First-principles data

Calculations on spinel Al2ZnS4 with ensemble Monte Carlo (on r²SCAN's valleys corrected by HSE06) yield a (v_peak − v_d(2E_peak))/v_peak for electrons of 23 %, a peak electron drift velocity of 1.39 10⁷ cm/s, a field required for 90% of maximum electron velocity of 190 kV/cm, a Monte Carlo electron mobility along the field of 160 cm² V⁻¹ s⁻¹, a threshold field E_th for peak electron velocity of 270 kV/cm and an average energy per electron in an electric field of 100 kV/cm of 0.060 eV.

With ensemble Monte Carlo (on r²SCAN's valleys corrected by HSE06), we obtain for KCsSe3 (space group Cmc2_1) a (v_peak − v_d(2E_peak))/v_peak for electrons of 12 %, a peak electron drift velocity of 0.65 10⁷ cm/s, a field required for 90% of maximum electron velocity of 120 kV/cm, a Monte Carlo electron mobility along the field of 66 cm² V⁻¹ s⁻¹, an average energy per electron in an electric field of 100 kV/cm of 0.078 eV and an average electron transit velocity for the first 50 nm traveled in a 100 kV/cm field of 0.52 10⁷ cm/s.

Calculations on CdCu2SiTeSe3 (space group Cm) with ensemble Monte Carlo (on r²SCAN's valleys corrected by HSE06) yield a (v_peak − v_d(2E_peak))/v_peak for electrons of 15 %, a peak electron drift velocity of 1.40 10⁷ cm/s, a field required for 90% of maximum electron velocity of 11 kV/cm, a Monte Carlo electron mobility along the field of 1500 cm² V⁻¹ s⁻¹, an average energy per electron in an electric field of 100 kV/cm of 0.756 eV and an average electron transit velocity for the first 50 nm traveled in a 100 kV/cm field of 3.35 10⁷ cm/s.

Calculations on scheelite SrWO4 (space group I41/a) with ensemble Monte Carlo (on r²SCAN's valleys corrected by HSE06) yield a (v_peak − v_d(2E_peak))/v_peak for electrons of 0.00 %, a peak electron drift velocity of 0.44 10⁷ cm/s, a field required for 90% of maximum electron velocity of 2500 kV/cm, a Monte Carlo electron mobility along the field of 3 cm² V⁻¹ s⁻¹, an average energy per electron in an electric field of 300 kV/cm of 0.046 eV and an average electron transit velocity for the first 50 nm traveled in a 300 kV/cm field of 0.09 10⁷ cm/s.

Calculations on ZnMg2P2 (space group P3m1) with ensemble Monte Carlo (on r²SCAN's valleys corrected by HSE06) (remark: with couplings borrowed from higher states) yield a (v_peak − v_d(2E_peak))/v_peak for electrons of 20 %, a peak electron drift velocity of 1.23 10⁷ cm/s, a field required for 90% of maximum electron velocity of 90 kV/cm, a Monte Carlo electron mobility along the field of 210 cm² V⁻¹ s⁻¹, an average energy per electron in an electric field of 100 kV/cm of 0.117 eV and an average electron transit velocity for the first 50 nm traveled in a 100 kV/cm field of 1.15 10⁷ cm/s.

Calculations on MgKAs (space group P4/nmm) with ensemble Monte Carlo (on r²SCAN's valleys corrected by HSE06) yield a (v_peak − v_d(2E_peak))/v_peak for electrons of 30 %, a peak electron drift velocity of 1.38 10⁷ cm/s, a field required for 90% of maximum electron velocity of 38 kV/cm, a Monte Carlo electron mobility along the field of 380 cm² V⁻¹ s⁻¹, a threshold field E_th for peak electron velocity of 49 kV/cm and an average energy per electron in an electric field of 100 kV/cm of 0.714 eV.

Calculations on BeAg2GeS4 (space group I-4) with ensemble Monte Carlo (on r²SCAN's valleys corrected by HSE06) yield a (v_peak − v_d(2E_peak))/v_peak for electrons of 18 %, a peak electron drift velocity of 1.347 10⁷ cm/s, a field required for 90% of maximum electron velocity of 43 kV/cm, a Monte Carlo electron mobility along the field of 460 cm² V⁻¹ s⁻¹, an average energy per electron in an electric field of 100 kV/cm of 0.214 eV and an average electron transit velocity for the first 50 nm traveled in a 100 kV/cm field of 1.54 10⁷ cm/s.

With ensemble Monte Carlo (on r²SCAN's valleys corrected by HSE06), we obtain for GaSiTe3 (space group P-31m) (remark: with couplings borrowed from higher states) a (v_peak − v_d(2E_peak))/v_peak for electrons of 12 %, a peak electron drift velocity of 0.564 10⁷ cm/s, a field required for 90% of maximum electron velocity of 38 kV/cm, a Monte Carlo electron mobility along the field of 170 cm² V⁻¹ s⁻¹, an average energy per electron in an electric field of 100 kV/cm of 0.300 eV and an average electron transit velocity for the first 50 nm traveled in a 100 kV/cm field of 0.88 10⁷ cm/s.

With ensemble Monte Carlo (on r²SCAN's valleys corrected by HSE06), we obtain for beta-Ga2O3 (space group C2/m) a (v_peak − v_d(2E_peak))/v_peak for electrons of 33 %, a peak electron drift velocity of 2.65 10⁷ cm/s, a field required for 90% of maximum electron velocity of 330 kV/cm, a Monte Carlo electron mobility along the field of 270 cm² V⁻¹ s⁻¹, a threshold field E_th for peak electron velocity of 430 kV/cm and an average energy per electron in an electric field of 20 kV/cm of 0.042 eV.

Calculations on In2CdSe4 (space group P-42m) with ensemble Monte Carlo (on r²SCAN's valleys corrected by HSE06) yield a (v_peak − v_d(2E_peak))/v_peak for electrons of 27 %, a peak electron drift velocity of 1.45 10⁷ cm/s, a field required for 90% of maximum electron velocity of 24 kV/cm, a Monte Carlo electron mobility along the field of 570 cm² V⁻¹ s⁻¹, a threshold field E_th for peak electron velocity of 31 kV/cm and an average energy per electron in an electric field of 100 kV/cm of 0.875 eV.

Calculations on LaLi3As2 (space group P-3m1) with ensemble Monte Carlo (on r²SCAN's valleys corrected by HSE06) yield a (v_peak − v_d(2E_peak))/v_peak for electrons of 22 %, a peak electron drift velocity of 1.13 10⁷ cm/s, a field required for 90% of maximum electron velocity of 67 kV/cm, a Monte Carlo electron mobility along the field of 210 cm² V⁻¹ s⁻¹, a threshold field E_th for peak electron velocity of 97 kV/cm and an average energy per electron in an electric field of 100 kV/cm of 0.260 eV.

With ensemble Monte Carlo (on r²SCAN's valleys corrected by HSE06), we obtain for GaZn2AgSe4 (space group I-42m) a (v_peak − v_d(2E_peak))/v_peak for electrons of 36 %, a peak electron drift velocity of 1.84 10⁷ cm/s, a field required for 90% of maximum electron velocity of 17 kV/cm, a Monte Carlo electron mobility along the field of 1100 cm² V⁻¹ s⁻¹, a threshold field E_th for peak electron velocity of 23 kV/cm and an average energy per electron in an electric field of 100 kV/cm of 1.094 eV.